{"formula": "thermal ALD of Rh on Rh(111) using Rh(CH2CHCH2)3 and (CH3)2NNH2", "case": "doses: 10 Pa for 2 s then 100 Pa for 10 s, with 5 s purges", "xc": "a mean-field microkinetic model on r²SCAN+rVV10//rev-vdW-DF2 (worse than guessing on published processes)", "remark": "this model missed its lab check; the model has no sink for the precursor's carbon, so any that stays limits growth; the slab's lower magnetic state isn't used; no growth of Rh, with solid C favoured; that may be false, as this functional puts deposition too far uphill", "net Rh loading per cycle at T = 100 °C [atoms/nm²]": 0.00, "net Rh loading per cycle at T = 200 °C [atoms/nm²]": 0.00}
{"formula": "thermal ALD of RhSi on Si-terminated MnP-type RhSi(011) (axes b < a < c) from RhH(PF3)4, then SiH4, then H2", "case": "doses: 10 Pa for 2 s then 100 Pa for 10 s then 100 Pa for 10 s, with 5 s purges", "xc": "a mean-field microkinetic model on r²SCAN+rVV10//rev-vdW-DF2 (worse than guessing on published processes)", "remark": "this model missed its lab check; growth from the precursor alone may be false; some by-products' volatility is assumed; no growth of RhSi, with solid SiP favoured; that may be false, as this functional puts deposition too far uphill; not yet steady", "net Rh loading per cycle at T = 300 °C [atoms/nm²]": 0.14, "net Si loading per cycle at T = 300 °C [atoms/nm²]": 0.18}